First-principles data

compound & space group & system & theory & remark & electron band mass [mₑ] & expt. \\
\hline
AlBN$_{2}$ & Pmm2 & at 4 GPa & DFT-LDA & - & 0.59 & - \\
ordered Ga$_{0.5}$Al$_{0.5}$P & P-4m2 & - & DFT (PBE) & doubtful & 0.48 & - \\
ordered Al$_{0.5}$Ga$_{1.5}$O$_{3}$ & R3 & - & DFT-LDA & - & 0.28 & - \\
BiTl$_{3}$F$_{6}$ & Fm-3m & - & DFT (PBE) & - & 0.84 & - \\
ordered Zr$_{0.75}$Ti$_{0.25}$O$_{2}$ & Amm2 & - & DFT (PBE) & doubtful & 2.48 & - \\
molybdenum disulphide (MoS$_{2}$) & - & nanosheet & DFT (PBE) & - & 0.46 & - \\
SnBaCs$_{2}$I$_{6}$ & P4/m & - & DFT (PBE) & - & 0.23 & - \\
ordered CaZr$_{0.5}$Ti$_{0.5}$O$_{3}$ & P4/mmm & - & PBE+U & doubtful & 0.75 & - \\
sodium molybdate (Na$_{2}$MoO$_{4}$) & Cmcm & - & DFT (r2SCAN) & - & 4.33 & - \\
Al$_{2}$LuYO$_{6}$ & P-3m1 & (0001) in-plane biaxial strain of +1.6% & DFT (PBE) & doubtful & 0.29 & - \\
zinc blende ZnS & - & under uniaxial strain of +1.6% in the [001] direction, other dimensions fixed & DFT (PBE) & - & 0.17 & unstrained ZnS (zincblende, F-43m): electron mass = 0.34 m_e (average mass at zone centre) \\
PbTiSrBaO$_{6}$ & Pmm2 & - & PBE+rVV10L & - & 0.52 & - \\
Cs2PbSnI6 & P4/m & -3.6% biaxial strain in the (001) plane, other dimensions held & DFT (PBEsol) & - & 0.11 & - \\
CsGeBr$_{2}$I & Amm2 & - & DFT (PBEsol) & - & 0.08 & - \\
NaAgCl2 & P3m1 & - & DFT (PBE) & - & 0.39 & - \\
ordered YIn$_{0.5}$Ga$_{0.5}$S$_{3}$ & P-6m2 & - & DFT (PBE) & doubtful: the gap is so narrow that the bands may be inverted & 0.14 & - \\